At the DFT (r2SCAN) level, a film of GaSc on amorphous HfO2 (remark: a learned potential made the glass) shows a work function of the parted electrode of 3.04 eV and a unrelaxed work of separation of 3.13 J/m².